MgS₂ (Pnnm, no. 58) by DFT-r2SCAN (remark: without LO-TO splitting) → ω_max(Γ) 507 cm⁻¹
Ga5Al3As8 (R3m) by DFT-HSE06 → computed Eg (direct) 1.633 eV
BaCa₂S₃ (Immm, no. 71) by MACE-MPA-0 (machine-learned potential) → mean atomic volume 27.0 A^3/atom
Cd7S6Se (R3m) by DFT-r2SCAN → heat of formation -0.81 eV atom⁻¹
NaLaIn₂Br₆ (R3, no. 146) by GW (G₀W₀@r2SCAN) → computed Eg (direct) 5.614 eV
AgSiP (R3m) by WC → computed Eg 0.72 eV
Bi₂O₃ (bismuth(III) oxide) (R3̄c, no. 167) by TASK → computed Eg 3.42 eV [experimental value: Bi2O3 (α): band gap 2.85 eV (indirect)]
SrAuSb (P6̄m2, no. 187) by DFT-PBEsol → electronic density of states near the Fermi level (within about 0.2 eV) 0.203 states/eV per atom, Hill shear modulus 29.15 GPa, isotropic Young's modulus in the Voigt–Reuss–Hill (VRH) scheme 74.09 GPa, C11 129.3 GPa, C12 59.44 GPa, C13 25.58 GPa
2H-niobium diselenide (P6₃/mmc, no. 194), +4.5% equibiaxial strain in (0001) by rVV10 → wavenumber of the lowest-lying optical phonon at the Brillouin zone centre (negative if imaginary) 14.93 cm⁻¹
Li₂SrOsO₆ (Fm3̄m, no. 225) by DFT-HSE06 → mean atomic volume 15.1 A^3/atom
AlGaNb2O8 (Cm) by DFT-PBEsol → Debye temperature ΘD from the average sound velocity 562.1 K
Y₂SiSe (I4₁/amd, no. 141) by DFT-HSE06 → computed Eg 0.00 eV
Mg₄InGaAs₂N₈ (Pm, no. 6) by r2SCAN+D3(BJ)-ATM → computed Eg (direct) 2.377 eV
CeIrSi3 (I4mm) by DFT-PBEsol (remark: doubtful) → electronic density of states near the Fermi level (within about 0.2 eV) 1.213 states/eV per atom, maximum spin magnetic moment on a single atom 0.242 μ_B
TiNb₂N₃ (Cm, no. 8) by DFT-r2SCAN → resistivity ρ at 300 K 40.8 μΩ·cm
FePdRhGe (F4̄3m, no. 216) by DFT-PBEsol → wavenumber of the lowest-lying optical phonon at the Brillouin zone centre (negative if imaginary) 90.77 cm⁻¹